formula & space group & case & theory & remark & result \\
\hline
quartz (SiO$_{2}$) & P3$_{2}$21 & complex of a substitutional N impurity at the O site and a substitutional P impurity at the Si site, charge -1, spin 1/2, about C1 symmetry, nucleus: O with 1 Si at 1.60 Å and 1 P at 1.71 Å, 1.71 Å from the atom with the most spin & PBEsol on HSE06 geometries & this charge is never the stable one & isotropic hyperfine parameter a for ¹⁷O -106 MHz; ¹⁷O anisotropic HFCC A$_{aniso}$ (A∥ = A$_{iso}$ + 2A_aniso) -27.0 MHz; ¹⁷O quadrupolar coupling constant C$_{Q}$ -5.34 MHz; atomic spin population (Voronoi partitioning) 0.173 electrons \\
monoclinic HfO$_{2}$ & - & substitutional Si impurity at the Hf site, charge -1, spin 1/2, about C1 symmetry, nucleus: O with 3 Hf at 2.07 to 2.13 Å, 2.76 Å from the atom with the most spin & HSE06 & - & isotropic hyperfine parameter a for ¹⁷O -45.5 MHz; ¹⁷O anisotropic HFCC A$_{aniso}$ (A∥ = A$_{iso}$ + 2A_aniso) -4.71 MHz; ¹⁷O quadrupolar coupling constant C$_{Q}$ 0.92 MHz; η$_{EFG}$ 0.48; atomic spin population (Voronoi partitioning) 0.052 electrons; N$_{s}$↑ − N$_{s}$↓ in the atom's PAW sphere 0.005 electrons \\